MoRuIrO₆ (P-3m1), 4 GPa by r2SCAN meta-GGA -> unit cell dimension a 3.474 Å, lattice parameter c 16.57 Å, ρ 9.306 g/cc, mean nearest-neighbour (NN) spacing 2.078 Å, shortest Ru–X distance (X in the first shell) 2.057 Å, maximum first-shell bond length around ruthenium 2.119 Å
LiPbCoH₆ (P3m1) by MACE-MPA-0 (machine-learned potential) (remark: without LO-TO splitting) -> ω_max(Γ) 1875 cm⁻¹
NiSi (Pmmn), +3.6% shear, axes [100] and [001] by OFR2 -> DOS within ~0.2 eV of EF 0.277 states/eV per atom, mean Fermi speed 5.823 10⁵ m/s, energy relative to the unstrained structure 5.472 meV per atom, shear stress 4.314 GPa
Ag₂FeCuP₂O₈ (P-4), [001] axis strained uniaxially by +3% by revPBE0 (remark: doubtful: it relaxed to a cell whose proportions differ from the given one's by over 8%) -> magnetic moment per atom 0.4 μB per atom
RaCaScPO6 (F-43m), on the lattice of RaCaScSbO6 by r2SCAN meta-GGA (remark: doubtful) -> hole effective mass mh* harmonically averaged over directions 1.589 m0
Li2ZnSiS4 (I-4) by DFT (PBEsol) -> K0 48 GPa
Ge₃Pb₅ (Fmm2) by r2SCAN meta-GGA -> calculated band gap 0.0 eV
RuPt₄NiSi₄ (Amm2), [100] axis strained uniaxially by +1% by WC -> DOS within ~0.2 eV of EF 0.482 states/eV per atom
TiMnFe4 (F-43m) by DFT (PBEsol) -> DOS within ~0.2 eV of EF 0.849 states/eV per atom, spin polarization ratio near the Fermi energy 16.40 %, largest atomic spin magnetic moment 3.186 Bohr magnetons
La₆O₆SeS₂ (P-31m), lattice fixed to that of Yb₆O₆SeS₂ by r²SCAN-L -> calculated band gap 3.1 eV
TiZn₂Al₅ (C2/m), (010) biaxial strain, ε = -1% by r2SCAN meta-GGA -> DOS within ~0.2 eV of EF 0.308 states/eV per atom, energy relative to the unstrained structure 1.998 meV per atom, mean biaxial stress (tension positive) -2.054 GPa
TaRu6Al5 (Cmmm) by rev-vdW-DF2 (remark: doubtful: it includes the strain energy of another functional's geometry) -> formation energy -0.7 eV/atom